Calculated properties

r²SCAN-D4/SMD//B3LYP-D4 with 12 explicit outer waters gives the acid–base equilibrium [Bi(C2H8N2)(H2O)5]³⁺ ⇌ H⁺ + [Bi(C2H8N2)(OH)(H2O)4]²⁺ in aqueous medium (ligand, in any protonation state: ethylenediamine) (remark: the same calculation in ωB97M-V/SMD missed its lab check; the method's mean absolute error on like measurements is 2.6 log units) a pK_a at 25 °C of -1.3.
LC-ωPBE-D3(BJ)/SMD//B3LYP-D4 with no outer waters and a literature proton hydration energy predicts that the aqueous equilibrium [Ru(C6H4O2)2(H2O)2]⁻ ⇌ [Ru(C6H4O2)2(OH)(H2O)]²⁻ + H⁺ (ligand, in any protonation state: catecholate) (remark: the same calculation in ωB97M-V/SMD missed its lab check; the method's mean absolute error on like measurements is 4.1 log units) has a pK_a at 25 °C of 12.5.
LC-ωPBE-D3(BJ)/SMD//B3LYP-D4 with no outer waters and a literature proton hydration energy gives the aqueous-phase deprotonation step [As(C6H4O2)(OH)] → [AsO(C6H4O2)]⁻ + H⁺ (ligand, in any protonation state: catecholate) (remark: the same calculation in ωB97M-V/SMD missed its lab check; the method's mean absolute error on like measurements is 4.1 log units) a pK_a at 25 °C of 12.7.
LC-ωPBE-D3(BJ)/SMD//B3LYP-D4 with no outer waters and a literature proton hydration energy predicts that the aqueous equilibrium [Hg(SO4)(H2O)5] ⇌ [Hg(SO4)(OH)(H2O)2]⁻ + 2 H2O + H⁺ (ligand, in any protonation state: sulfate) (remark: the same calculation in ωB97M-V/SMD missed its lab check; the method's mean absolute error on like measurements is 4.1 log units) has a pK_a at 25 °C of -1.0.
ωB97M-V/SMD//B3LYP-D4 with 12 explicit outer waters predicts that the formation of neutral [Sn(C3H2O4)(H2O)2] plus H2O and H⁺ from the [Sn(C3H3O4)(H2O)3]⁺ cation in water (ligand, in any protonation state: malonate) (remark: this method missed its lab check; the method's mean absolute error on like measurements is 1.6 log units) has a pK_a at 25 °C of 2.3 and a standard Gibbs energy of reaction (Δ_rG°) at 25 °C of 12.9 kJ mol⁻¹.
ωB97M-V/C-PCM//B3LYP-D4 with no outer waters and a literature proton hydration energy predicts that the formation of neutral [La(C4H3O6)(H2O)6] plus H2O and H⁺ from the [La(C4H4O6)(H2O)7]⁺ cation in water (ligand, in any protonation state: L-tartrate) (remark: the same calculation in ωB97M-V/SMD missed its lab check) has a pK_a at 25 °C of 9.5.
LC-ωPBE-D3(BJ)/SMD//B3LYP-D4 with no outer waters and a literature proton hydration energy predicts that the aqueous equilibrium [La(C5H7O2)(H2O)7]²⁺ ⇌ [La(C5H7O2)(OH)(H2O)4]⁺ + 2 H2O + H⁺ (ligand, in any protonation state: acetylacetonate) (remark: the same calculation in ωB97M-V/SMD missed its lab check; the method's mean absolute error on like measurements is 4.1 log units) has a pK_a at 25 °C of 12.9.
ωB97M-V/C-PCM//B3LYP-D4 with no outer waters and a literature proton hydration energy predicts that the H⁺-releasing reaction of aqueous [As(C6H4O2)(OH)4]⁻ to [AsO3(C6H5O2)]²⁻ + H2O + H⁺ (ligand, in any protonation state: catecholate) (remark: the same calculation in ωB97M-V/SMD missed its lab check) has a pK_a at 25 °C of 16.5.
LC-ωPBE-D3(BJ)/SMD//B3LYP-D4 with no outer waters and a literature proton hydration energy predicts that the aqueous-phase deprotonation step [Pd(SO4)(H2O)3] → [Pd(SO4)(OH)(H2O)2]⁻ + H⁺ (ligand, in any protonation state: sulfate) (remark: the same calculation in ωB97M-V/SMD missed its lab check; the method's mean absolute error on like measurements is 4.1 log units) has a pK_a at 25 °C of 5.1.
LC-ωPBE-D3(BJ)/SMD//B3LYP-D4 with no outer waters and a literature proton hydration energy gives the acid dissociation [Ba(H3SiO4)(H2O)8]⁺ ⇌ [Ba(H2SiO4)(H2O)8] + H⁺ in water (ligand, in any protonation state: silicate) (remark: the same calculation in ωB97M-V/SMD missed its lab check; the method's mean absolute error on like measurements is 4.1 log units) a pK_a at 25 °C of 17.9.
r²SCAN-D4/SMD//B3LYP-D4 with no outer waters and a literature proton hydration energy gives the aqueous-phase deprotonation step [Ge(H2PO4)2(OH)2(H2O)] → [Ge(H2PO4)2(OH)3]⁻ + H⁺ (ligand, in any protonation state: phosphate) (remark: the same calculation in ωB97M-V/SMD missed its lab check; the method's mean absolute error on like measurements is 4.0 log units) a pK_a at 25 °C of -3.4.
ωB97M-V/C-PCM//B3LYP-D4 with no outer waters and a literature proton hydration energy gives the aqueous equilibrium [Sc(C4H5O6)(H2O)6]²⁺ ⇌ [Sc(C4H4O6)(H2O)4]⁺ + 2 H2O + H⁺ (ligand, in any protonation state: L-tartrate) (remark: the same calculation in ωB97M-V/SMD missed its lab check) a pK_a at 25 °C of -8.5.
LC-ωPBE-D3(BJ)/SMD//B3LYP-D4 with no outer waters and a literature proton hydration energy gives the aqueous equilibrium [AsO2(C2H3O2)(OH)]⁻ ⇌ [AsO3(C2H3O2)]²⁻ + H⁺ (ligand, in any protonation state: acetate) (remark: the same calculation in ωB97M-V/SMD missed its lab check; the method's mean absolute error on like measurements is 4.1 log units) a pK_a at 25 °C of 13.5.
PBE0-D3(BJ)/SMD//B3LYP-D4 with no outer waters and a literature proton hydration energy predicts that the formation of neutral [La(HO2)2(OH)(H2O)3] plus H2O and H⁺ from the [La(HO2)2(H2O)5]⁺ cation in water (ligand, in any protonation state: peroxide) (remark: the same calculation in ωB97M-V/SMD missed its lab check; the method's mean absolute error on like measurements is 4.1 log units) has a pK_a at 25 °C of 13.9.
ωB97M-V/SMD//B3LYP-D4 with 12 explicit outer waters predicts that the aqueous-phase deprotonation reaction [Y(C2H4NO2)(H2O)6]²⁺ → [Y(C2H4NO2)(OH)(H2O)5]⁺ + H⁺ (ligand, in any protonation state: glycinate) (remark: this method missed its lab check; the method's mean absolute error on like measurements is 1.6 log units) has a pK_a at 25 °C of 7.4 and a standard Gibbs energy of reaction (Δ_rG°) at 25 °C of 42.4 kJ mol⁻¹.
ωB97M-V/C-PCM//B3LYP-D4 with no outer waters and a literature proton hydration energy gives H⁺ release from [Y(C3H3O4)(H2O)7]²⁺ yielding [Y(C3H2O4)(H2O)5]⁺ + 2 H2O in water (ligand, in any protonation state: malonate) (remark: the same calculation in ωB97M-V/SMD missed its lab check) a pK_a at 25 °C of 0.6.
LC-ωPBE-D3(BJ)/SMD//B3LYP-D4 with no outer waters and a literature proton hydration energy predicts that the aqueous equilibrium [Pb(C2H7NO)(H2O)4]²⁺ ⇌ [Pb(C2H7NO)(OH)]⁺ + 3 H2O + H⁺ (ligand, in any protonation state: ethanolamine) (remark: the same calculation in ωB97M-V/SMD missed its lab check; the method's mean absolute error on like measurements is 4.1 log units) has a pK_a at 25 °C of 5.6.
ωB97M-V/SMD//B3LYP-D4 with no outer waters and a literature proton hydration energy predicts that the addition of H2O to aqueous [Ca(C2H6O7P2)(H2O)5] with loss of H⁺ to form [Ca(C2H5O7P2)(H2O)6]⁻ (ligand, in any protonation state: 1-hydroxyethane-1,1-diphosphonate) (remark: this method missed its lab check; the method's mean absolute error on like measurements is 4.1 log units) has a pK_a at 25 °C of 9.0 and a standard Gibbs energy of reaction (Δ_rG°) at 25 °C of 51.5 kJ mol⁻¹.
LC-ωPBE-D3(BJ)/SMD//B3LYP-D4 with no outer waters and a literature proton hydration energy predicts that the deprotonation of aqueous [Y(C2H5O7P2)(H2O)6] to give [Y(C2H4O7P2)(H2O)4]⁻, 2 H2O and H⁺ (ligand, in any protonation state: 1-hydroxyethane-1,1-diphosphonate) (remark: the same calculation in ωB97M-V/SMD missed its lab check; the method's mean absolute error on like measurements is 4.1 log units) has a pK_a at 25 °C of 6.8.
PBE0-D3(BJ)/SMD//B3LYP-D4 with 12 explicit outer waters gives the aqueous deprotonation step [TaO(H3SiO4)(OH)3(H2O)]⁻ → [TaO(H2SiO4)(OH)3(H2O)]²⁻ + H⁺ (ligand, in any protonation state: silicate) (remark: the same calculation in ωB97M-V/SMD missed its lab check; the method's mean absolute error on like measurements is 2.2 log units) a pK_a at 25 °C of 7.8.
r²SCAN-D4/SMD//B3LYP-D4 with no outer waters and a literature proton hydration energy predicts that the aqueous equilibrium [Pb(C4H5O6)(H2O)4]⁺ ⇌ [Pb(C4H4O6)(H2O)] + 3 H2O + H⁺ (ligand, in any protonation state: L-tartrate) (remark: the same calculation in ωB97M-V/SMD missed its lab check; the method's mean absolute error on like measurements is 4.0 log units) has a pK_a at 25 °C of -0.7.
PBE0-D3(BJ)/SMD//B3LYP-D4 with 12 explicit outer waters gives the aqueous equilibrium [Co(C4H5O6)(H2O)4]²⁺ ⇌ [Co(C4H4O6)(H2O)4]⁺ + H⁺ (ligand, in any protonation state: L-tartrate) (remark: the same calculation in ωB97M-V/SMD missed its lab check; the method's mean absolute error on like measurements is 2.2 log units) a pK_a at 25 °C of 0.3.
ωB97M-V/SMD//B3LYP-D4 with no outer waters and a literature proton hydration energy predicts that the aqueous equilibrium [In(C3H4N2)2(H2O)4]³⁺ ⇌ [In(C3H4N2)2(OH)(H2O)3]²⁺ + H⁺ (ligand, in any protonation state: pyrazole) (remark: this method missed its lab check; the method's mean absolute error on like measurements is 4.1 log units) has a pK_a at 25 °C of -1.2 and a standard Gibbs energy of reaction (Δ_rG°) at 25 °C of -6.8 kJ mol⁻¹.